Computed values

Zr–N bond scission in ZrF3-NHZr(OH)3 (oxidized Zr nitride surface cluster) by aqueous HF in the presence of H3O⁺, 3 further explicit waters, etchant at 1 mol/L, its parts already together, a path on which the metal first binds the new group | LC-ωPBE-D3(BJ)/SMD//B3LYP-D4 (remark: this method missed its lab check; the change with temperature is unreliable; the metal has fewer neighbors than in many solids, so may react far more easily than its film; the metal may hold too few waters; ωB97M-V's barriers on metals are below measured ones; forms with a further bridge, which can be much lower, were left out) | log10 of the Eyring rate per bond in s⁻¹ (80 °C, 1 mol/L of preassociated etchant): 3.0
carbon-doped oxide (SiCOH) with two CH3 for every three Si (amorphous Si27C18O45H54 model), reaction Si-O + H2 → Si-H + H-O of one molecule with one Si-O bond, at one 1.64 Å bond picked as typical, with the attacked Si bonded to 3 O and 1 C, and the leaving O to 2 Si at an angle of 138° to the bond | rev-vdW-DF2 on r²SCAN+rVV10 geometries (remark: barely checked against measurements; the glass is a bond-switching model; probably about 0.2 eV too low, to judge by coupled cluster on molecules) | transition-state energy (relative to the free gas and the empty glass): 2.63 eV | activation barrier (from the molecule's lowest state beside the bond): 2.70 eV
bare (100) surface of TiN, ordered monolayer of the phosphonic acid C4H11O3P (R-PO(OH)2 → RPO3* + H2, R = butyl), 4.48 molecules per nm², 2 per cell | r²SCAN+rVV10 on rev-vdW-DF2 geometries (remark: not checked against measurements) | reaction energy per molecule (from the uncoated surface and the gas, negative if favourable): -3.21 eV | work function of the uncoated surface: 2.79 eV
fluorinated α-Al2O3 (0001) surface with an F coverage of 15.3 nm⁻², reaction Al* + 3 F* + 3 H(Me2amd)(g) → Al vacancy + Al(Me2amd)3(g) + 3 HF(g) (Me2amd = N,N'-dimethylacetamidinate) at a top Al atom (originally bonded to 3 O and 3 F), 1.37 nm² cell | HSE06-D3(BJ)//r²SCAN+rVV10 (remark: r2SCAN+rVV10 missed its lab check on which materials etch) | overall reaction energy per atom removed: 5.33 eV
Al in Fm-3m, interstitial O paired with Ru substituting for Al, 108-site supercell | RPBE on rescaled r²SCAN geometries (remark: not checked against measurements; takes r2SCAN's k-mesh correction, which is too large for this functional; may not be converged with the k-mesh) | binding energy (of the most stable configuration found, positive if they attract): 0.069 eV
reaction of water with Si(OH)3–CH2SiH3 (model compound for SiC or SiCO) that cleaves the Si–C linkage in aqueous solution, 3 further explicit waters, in pure water, associative path | DLPNO-CCSD(T)/CBS//B3LYP-D4 plus ωB97M-V/SMD solvation (remark: this method missed its lab check; the change with temperature is unreliable) | log10 of the Eyring rate per bond in s⁻¹ (80 °C, in pure water): -17.3 | log10 of the Eyring rate per bond in s⁻¹ (160 °C, in pure water): -13.5
gas-phase ion-pair formation e⁻ + HfCpMe → HfCp⁺ + CH3⁻ + e⁻ | CCSD(T)//ωB97X-D3(BJ) (remark: not checked against measurements; a ground state's spin is unsure) | thermochemical threshold energy at 0 K: 9.06 eV
N-for-O substitution in amorphous In-Zn oxide with 5 In to every 1 Zn, at an O site originally bonded to Zn at 1.93 Å, In at 2.10 Å, In at 2.14 Å | HISS (remark: a learned potential made the glass; not checked against measurements, and a related check on crystals missed; a single hole may be bound too weakly; one site in one model) | transition level below conduction band (+1/0): 0.09 eV | transition level below conduction band (0/-1): 0.14 eV | transition level above valence band (+1/0): 2.71 eV | transition level above valence band (0/-1): 2.66 eV
surface-bound AlF on the (321) facet of molybdenum, 1.11 nm² cell | optB88-vdW//rev-vdW-DF2 (remark: not checked against measurements) | mean adsorption energy per adsorbate (negative if bound) (0.9 per nm²): -2.96 eV | mean adsorption energy per adsorbate (negative if bound) (5.4 per nm²): -3.10 eV | mean adsorption energy per adsorbate (negative if bound) (10.8 per nm²): -2.99 eV | mean adsorption energy per adsorbate (negative if bound) (12.6 per nm²): -2.90 eV | mean adsorption energy per adsorbate (negative if bound) (14.4 per nm²): -2.80 eV | mean adsorption energy per adsorbate (negative if bound) (16.2 per nm²): -2.74 eV
isolated Zn atom on free-standing monolayer h-BN with a four-atom hole (one N and its 3 neighbours) passivated by one H on each of its 6 rim atoms, where it lands | r²SCAN+rVV10 | Bader charge of Zn: 0.04 e | Hirshfeld moment of Zn: 0.00 μB | net spin moment: 0 μB | shortest Zn-B distance: 3.30 Å
α-cristobalite SiO2(101) with 4.9 Si-CH3 per nm², N atom (in N2O; bonded to N, and to C of the surface) of reacted N2O (turned into CH3N2O (with CH3 from the slab, on Si)), coverage 0.61 per nm² | PBEsol ΔSCF on r²SCAN+rVV10 geometries (remark: its lab check passed, but had no case like this; other products may be lower; less sure, as electrons probably drifted into a level that the hole pulls down) | core-level N 1s binding energy (from the vacuum level of the adsorbate-free surface, calibrated to one measured line): 405.66 eV
the reaction NO* → N* + O* on Si-terminated IrSi(011) (axes b < a < c) | RPBE//rev-vdW-DF2 | activation barrier from the adsorbed reactant: 0.44 eV
tetragonal (P42/nmc) HfO2 co-doped with Y on 6.25% and Si on 3.12% of the cation sites, with compensating vacancies on 1.56% of the O sites, stress-free, one quasi-random Hf29Y2SiO63 cell | r²SCAN+rVV10 (remark: not checked against measurements) | Hill bulk modulus: 204 GPa | Hill shear modulus: 66 GPa
InGaZnO4 with an amorphous structure, H atom (neighbours Ga at 1.60 Å (which has 3 O); nearest O at 2.71 and 2.79 Å) at an O vacancy holding one H (charge +1; as H on metal; the missing O was bonded to 1 Ga and 2 Zn; nearest metals Ga at 1.7 Å, Zn at 2.2 Å, Zn at 2.3 Å, Ga at 3.2 Å and Ga at 3.4 Å) | LAK on r²SCAN geometries (remark: such values missed their lab check, which had only other elements; a learned potential made the glass) | quadrupole coupling C_Q of ²H: 0.071 MHz | field-gradient asymmetry η: 0.08
uncovered (111) face of copper, Ge atom (in GeH3; bonded to 3 H, and to 3 Cu of the surface) of reacted GeH4 (split into GeH3 (on Cu) and H (on Cu)), coverage 1.14 per nm² | r²SCAN ΔSCF on r²SCAN+rVV10 geometries (remark: its lab check passed, but had no case like this; a 3p hole stands in for the 3d one; other products may be lower) | core-level Ge 3d5/2 binding energy (from the Fermi level, calibrated to one measured line): 29.29 eV
the (20-23)[1-210] symmetric tilt grain boundary in AlB2-type TiB2 | PBEsol (remark: not checked against measurements) | grain boundary energy: 3.446 J/m²
wurtzite AlN(0001) slab between two IrAl(110) contacts held at equal potential, 8 cation planes thick, CsCl-type IrAl strained to fit the film, abrupt single-domain model, polarized from bottom to top, with one N moved from the film's outermost layer into the electrode at the bottom interface, one per 83 Å², neutral cell | r²SCAN+rVV10 (remark: not checked against measurements; the electrode is strained by up to 5.8%; an electrode reconstructed) | distance from the emptied site to the nearest N (after relaxation): 2.85 Å | distance from the emptied site to the nearest Ir (after relaxation): 1.38 Å | distance from the emptied site to the nearest Al (after relaxation): 1.75 Å | distance from the moved N to the nearest Ir (after relaxation): 2.12 Å | distance from the moved N to the nearest Al (after relaxation): 1.82 Å
monoclinic HfO2(-111) bearing 2.3 terminal and 2.3 bridging OH groups per nm², after uptake of 1.5 HF per nm², 1.31 nm² cell | r²SCAN+rVV10 | mean Bader charge (added F bonded to 1 Hf): -0.76 e | mean F-Hf bond length (added F bonded to 1 Hf): 2.007 Å
interfacial Ru in the Cu(111)/Al2O3(0001) coincidence interface (alpha polymorph of Al2O3, Al-terminated), most stable site, one solute atom per 0.72 nm², matched at 13:4 surface cells, rotated by 13.9°, Al2O3 strained by -4.2% and -4.2% | r²SCAN (remark: an idealized interface, with no sites tried inside the Al2O3) | shortest Ru-Cu distance from the solute: 2.51 Å | shortest Ru-Al distance from the solute: 2.63 Å | Bader charge of the Ru solute: -0.65 e | Hirshfeld magnetic moment of the Ru solute: 0.00 μB | Voronoi volume of the Ru solute: 12.9 Å³
Si(100)-(2×1), with one H on each dimer atom, etch step (*Si)2(*SiH)Si(NH2) + HF(g) → (*Si)2SiF(NH2) + *SiH2 (HF breaking the Si-Si dimer bond), 1.18 nm² cell | r²SCAN+rVV10 | length of the new Si-F bond in the product: 1.62 Å | length of the new Si-H bond in the product: 1.48 Å
gaseous AlMe2(SiH3), name: dimethyl(silyl)aluminium | r²SCAN-D4//ωB97X-D3(BJ) (remark: not checked against measurements) | vertical ionization energy: 8.88 eV | adiabatic ionization energy: 8.14 eV | adiabatic electron affinity: 0.60 eV | anion vertical detachment energy: 1.28 eV
Si3N4/Si(001) interface with a nearby nitrogen vacancy, 0.5 Å into the Si from interface 2, at a site bonded to 3 Si, Fermi level at the VBM of Si, against N2 molecules | HISS (remark: one site in one model; probably a metastable form; not checked against measurements) | formation energy (charge 0): 4.26 eV
4H-SiC(0001), otherwise H-terminated, reaction SiHCl(g) → SiHCl* (addition to dangling bonds; one Si atom bonds to the bare site) at a bare Si atom, a neighbouring Si bears H, 0.98 nm² cell | rev-vdW-DF2//r²SCAN+rVV10 (remark: not checked against measurements) | reaction energy (from the separated reactants to the product): -2.02 eV
rearranged hydroxyl-terminated (OH) hexagonal La2O3(0001) slab after HF adsorption at 6.7 molecules nm⁻², 1.20 nm² cell | HSE06//r²SCAN+rVV10 (remark: a rebuilt layer, which a real surface needn't reach) | shift of the vacuum level from the unmodified surface (against the potential deep in the slab): 1.09 eV
dissociation of Mo(NH2)Br4* into MoBr4* and NH2* on Mo/N-terminated β-Mo2N(001) | rev-vdW-DF2 (remark: this method missed its lab check) | activation barrier from the adsorbed reactant: 0.83 eV
H_i in a-In-Ga-Zn-O (In:Ga:Zn = 1:4:1), 174-atom sample no. 6 | DD-PBE0 + transition-state theory with r²SCAN prefactors (remark: a learned potential made the glass; the activation energy is too high, to judge by measurements) | log10 of the defect's diffusivity in cm²/s (at 100 °C, Fermi level at the conduction band minimum, with trapping at charge -1): -32.1 | log10 of the defect's diffusivity in cm²/s (at 200 °C, Fermi level at the conduction band minimum, with trapping at charge -1): -25.5 | log10 of the defect's diffusivity in cm²/s (at 300 °C, Fermi level at the conduction band minimum, with trapping at charge -1): -21.1 | log10 of the defect's diffusivity in cm²/s (at 400 °C, Fermi level at the conduction band minimum, with trapping at charge -1): -18.1
S + Rh system (two neutral atoms in free space), lowest electronic state found, positive if the Rh end is positive | scalar-relativistic r²SCAN | dipole moment (1.2 Å apart): 0.82 D | dipole moment (1.3 Å apart): 1.12 D | dipole moment (1.4 Å apart): 1.28 D | dipole moment (1.5 Å apart): 1.44 D | dipole moment (1.6 Å apart): 1.65 D | dipole moment (1.8 Å apart): 2.25 D
Rh in Fm-3m, (335) surface, unreconstructed, vicinal to (111) | r²SCAN+rVV10 on rescaled PBEsol geometries (remark: not checked against measurements) | surface energy: 2.91 J/m²
gas-phase dissociative electron attachment e⁻ + n-C3F7I → CF3CF2CFI + F⁻, parent molecule: heptafluoro-1-iodopropane | r²SCAN-D4//ωB97X-D3(BJ) (remark: not checked against measurements) | thermochemical threshold energy at 0 K: 1.40 eV
single Sn atom on free-standing graphene with a four-atom hole made by removing one C and the three atoms bonded to it, whose 6 rim atoms each carry one H, where it lands | r²SCAN+rVV10 (remark: this method missed its lab check) | distance from the sheet's mid-plane: 1.67 Å
amorphous mixed oxide of indium, gallium and zinc in the atomic proportions 2:2:1, Zn atom (neighbours O at 1.96, 2.01, 2.02, 2.15 and 2.23 Å; nearest metal Ga at 2.89 Å), defect-free, quenched sample 3 | HSE06 ΔSCF on r²SCAN geometries (remark: not checked against measurements; a learned potential made the glass) | core-level Zn 2p binding-energy shift (relative to its element's mean in the defect-free film): -0.02 eV
uncovered (0001) face of ruthenium, Si atom (bonded to H, and to 3 Ru of the surface) of intact adsorbed SiH2, coverage 0.99 per nm² | PBEsol ΔSCF on r²SCAN+rVV10 geometries (remark: not checked against measurements; partly dissociated, with a bond stretched by over 18%; at best metastable, as a reacted form is lower) | core-level Si 2p3/2 binding-energy shift (relative to Si bonded to 2 H in gaseous SiH2, after adding the adsorbate-free surface's work function): -3.92 eV